DFT results

Q: What does r²SCAN+rVV10 give for the (0001) surface of CdIn4Sb4Se (R3m) (ending in Sb over In, Sb, In, Sb, In and Sb)?
A: The work function is 5.7 eV.

Task: estimate the r²SCAN result for a rhombohedral B12BeC2(10-14) slab (R-3m, rhombohedral) (top layer 3 B, then 3 B and C).
Answer: work function 5.3 eV